Computed values

formula; space group; theory; result
MoNb2TaW2; Cmmm, #65; DFT-HSE06; heat of formation -0.06 eV atom⁻¹
ZrRuNiMg; F-43m; DFT (LDA); atomic volume 14.9 Å3/atom